First-principles data

| formula | theory | remark | result |
|---|---|---|---|
| Al<sub>2</sub>O<sub>3</sub>(0001) (R-3c) covered by GeSb<sub>2</sub>Te<sub>4</sub>(0001) (R-3m) | r2SCAN+rVV10 with HSE06 band edges | - | band offset VBM(film) − VBM(substrate) 2.41 eV; band offset CBM(film) − CBM(substrate) -5.56 eV |
| ZnS(110) (F-43m)/Mg<sub>2</sub>V<sub>2</sub>O<sub>7</sub>(001) (P-1) | r2SCAN+rVV10 | - | interface separation energy 0.601 J m-2; shortest film–substrate distance 2.05 Å; interface dipole 0.972 eV |
| α-In<sub>2</sub>Se<sub>3</sub> monolayer (octahedral In down)/As(0001) | r2SCAN+rVV10 with HSE06 band edges | this method failed a lab check: a barrier's change between two contacts, against spectra | n-SBH -0.235 eV; p-SBH 1.77 eV |
| TiAl<sub>3</sub>(101) (I4/mmm)/CdS(10-10) (P6<sub>3</sub>mc) interface, lattice match 2 | r2SCAN+rVV10 with HSE06 band edges | this method failed a lab check: a barrier's change between two metals on one substrate | n-SBH 0.0466 eV; p-SBH 2.14 eV |